First-principles data

With r2SCAN+rVV10, we obtain for the (110) facet of orthorhombic IrOsSbTeS2 (space group Pca21) a surface energy of 1.61 J/m2.